The (010) surface plane of CdGe2O5 (space group P-1, No. 2) (9.9 Å film) was studied in DFT (r2SCAN), where its valence band maximum below the vacuum level equals 6.98 eV.
Within DFT (r2SCAN), the (100) surface of BeZnS2 (space group Pna21) (15.5 Å film) is found to have a valence band maximum below the vacuum level of 6.46 eV.
The (11-20) surface plane of KBiSTe (space group R3m, No. 160) (6.4 Å film) was studied in DFT (PBEsol), where its valence band maximum below the vacuum level equals 4.33 eV.
The (100) surface of SrReO3 (space group C2/m) (12.3 Å film) was studied in HSEsol+SOC, where its valence band maximum below the vacuum level equals 3.90 eV.
The (001) surface plane of AmI2 (space group P21/c, No. 14) (11.4 Å film) was studied in DFT (PBEsol), where its valence band maximum below the vacuum level equals 3.53 eV.
The (100) surface plane of KAgSe (space group P4/nmm, No. 129) (8.9 Å film) was studied in hybrid DFT (HSE06), where its valence band maximum below the vacuum level equals 3.99 eV.
Chlorine incorporated on the iodine sublattice (ClI) (next to 2 Mg and 1 Sr) in a sheet of SrMg2I6 (1 in 18) was studied in HSE12s, where its valence band maximum below the vacuum level equals 7.25 eV.
Within HSE06+D3(BJ), a freestanding sheet of Mo3S2Se4 (space group Cm, No. 8) (2 layers) (remark: doubtful) is found to have a valence band maximum below the vacuum level of 5.15 eV.
The (001) surface of Pb4SSe2Te (space group C2/m) (14.2 Å film) was studied in DFT (PBEsol), where its valence band maximum below the vacuum level equals 5.31 eV.
Within DFT (LDA), the (11-20) surface plane of CdIn4Sb4S (space group R3m, No. 160) (4.5 Å film) is found to have a valence band maximum below the vacuum level of 5.10 eV.
Within PBEsol+D3(BJ), the (100) surface of Mg2C3 (space group Pnnm) (13.2 Å film) is found to have a valence band maximum below the vacuum level of 4.83 eV.
Within DFT (r2SCAN), a sheet of In2PbF4 (space group I4/mmm) (2 layers) is found to have a valence band maximum below the vacuum level of 4.77 eV.
A freestanding sheet of In2Ga2Se3Te was studied in DFT (PBEsol) (remark: doubtful), where its valence band maximum below the vacuum level equals 5.96 eV.
The (010) surface plane of RbKSe5 (space group Cm, No. 8) (16.8 Å film) was studied in HLE16 (remark: doubtful: the cells may differ in a second way, such as a distortion that only some of them made, so their differences needn't come from the stated change), where its valence band maximum below the vacuum level equals 5.59 eV.
Within DFT (r2SCAN), the (10-10) surface plane of NiPbF6 (space group R-3, No. 148) (6.0 Å film) is found to have a valence band maximum below the vacuum level of 8.25 eV.
Within hybrid DFT (HSE06), the (11-20) surface plane of ZnSiO3 (space group R3m, No. 160) (11.0 Å film) is found to have a valence band maximum below the vacuum level of 8.01 eV.
Within sX-LDA, the (11-20) surface plane of Ga3AlP3Sb (space group R3m, No. 160) (4.0 Å film) is found to have a valence band maximum below the vacuum level of 5.94 eV.
The (100) surface plane of Ba2CoB2O6 (space group C2/m, No. 12) (12.5 Å film) was studied in DFT (PBEsol) (remark: not the ground state), where its valence band maximum below the vacuum level equals 2.74 eV.
Within DFT (LDA), the (010) surface plane of Rb2CaZn2Se4 (space group C2/m, No. 12) (6.2 Å film) is found to have a valence band maximum below the vacuum level of 3.70 eV.
Within PBE0@PBE, the (001) surface of rock-salt AgCl (space group Fm-3m) (16.3 Å film) is found to have a valence band maximum below the vacuum level of 7.06 eV. As measured, AgCl (Fm-3m) has an ionisation energy of 7.55 eV (UPS).
The (11-20) surface plane of CsKZn2As2 (space group P-3m1, No. 164) (8.4 Å film) was studied in HSE12, where its valence band maximum below the vacuum level equals 3.95 eV.
The (100) surface plane of Cs2PdH4 (space group P42/mnm, No. 136) (12.2 Å film) was studied in hybrid DFT (HSE06), where its valence band maximum below the vacuum level equals 4.85 eV.
Within DFT (r2SCAN), the (11-20) surface plane of CdGeTeO6 (space group P312, No. 149) (10.1 Å film) is found to have a valence band maximum below the vacuum level of 7.54 eV.
Within MS2, the (100) surface of Cd4HgS5 (space group Imm2) (8.3 Å film) is found to have a valence band maximum below the vacuum level of 6.03 eV.
Within SCAN+rVV10, the (11-20) surface plane of MgPbSnS3 (space group P3m1, No. 156) (9.9 Å film) is found to have a valence band maximum below the vacuum level of 4.47 eV.
The (100) surface plane of Ca3Ag2F8 (space group P2/m, No. 10) (20.0 Å film) was studied in DFT (LDA) (remark: doubtful: the result may owe much to the strain of another method's geometry), where its valence band maximum below the vacuum level equals 6.03 eV.
The (110) surface plane of full-Heusler Ba2AuSb (11.5 Å film) was studied in PBEsol+D3, where its valence band maximum below the vacuum level equals 3.12 eV.
A freestanding sheet of Sn3TeSeS4 was studied in DFT (r2SCAN) (remark: doubtful), where its valence band maximum below the vacuum level equals 6.34 eV.
The (010) surface plane of TlGaO2 (space group Ima2, No. 46) (12.0 Å film) was studied in DFT (PBEsol), where its valence band maximum below the vacuum level equals 4.95 eV.
The (001) surface of Sn3Se4 (space group C2/m) (6.2 Å film) was studied in TM, where its valence band maximum below the vacuum level equals 4.92 eV.
Within BLYP, the (11-20) surface plane of Cs2LiCrBr6 (space group P-3m1, No. 164) (11.2 Å film) is found to have a valence band maximum below the vacuum level of 5.36 eV.
A freestanding sheet of TiSn3S7Se (space group Pm, No. 6) (1 layer) was studied in rev-vdW-DF2, where its valence band maximum below the vacuum level equals 6.25 eV.